Computed values

We ran LDA on BaSrTiNbO$_6$ (space group Pmmm) (remark: doubtful: it includes the strain energy of another functional's geometry) and found that its formation energy referenced to the P4/mmm phases of Sr$_2$TiNbO$_6$ and Ba$_2$TiNbO$_6$ is 2.781 meV per atom.